Calculated properties

Task: estimate the r²SCAN with half a core hole result for an O atom (of a hydroxyl; neighbours Ga at 1.95 Å (which has 4 O), Ga at 2.17 Å (5 O), Zn at 2.20 Å (5 O); H at 0.976 Å; 0.98 Å from the defect) at interstitial H (charge +1; as a hydroxyl; nearest metals Ga at 2.4 Å, Ga at 2.6 Å, Zn at 2.6 Å, Zn at 2.9 Å and Ga at 3.0 Å) in low-density amorphous InGaZnO₄ (5.53 g/cm³) (1 eV broadening applied, energy calibrant: measured ZnO peak) (remark: such values missed their lab check; a learned potential made the glass).
Answer: oxygen K-edge photoabsorption onset (defined by σ reaching 0.25 Mb) 534.59 eV, O K-edge absorption centroid position in the 528–548 eV window 540.09 eV, O K-edge XAS peak position (1st of 2 peaks) 537.0 eV and O K-edge NEXAFS peak energy (2nd peak out of 2) 540.0 eV